First-principles data

With r2SCAN, we obtain for La2Pt2SiGe3 [Amm2] (+1.5% uniaxial strain along [001]) a d_max from Pt to its first coordination shell of 2.558 angstrom and an average transverse strain of -0.564 %.